Computed values

crystal  space group  functional  volume [Å^3/atom]
RhBe₃  I4/mmm, no. 139  r²SCAN  9.5